Within r²SCAN+rVV10, (cyclopentadienyl)tris(dimethylamido)hafnium adsorbed on a full inhibitor layer of bis(dimethylamino)dimethylsilane (bound by SiMe2(NMe2)2 + H* → SiC4H12N* + C2H7N; 2.1 per nm²), less one molecule per cell, on amorphous SiO$_{2}$ surface with an OH density of 4.1 nm⁻² (1.45 nm² of surface per supercell) (remark: not checked against measurements; one patch of a glass that a learned potential made; the reference layer relaxed to a lower form; the slab has a lower form) is found to have a non-dissociative adsorption energy (negative if bound) of -0.88 eV.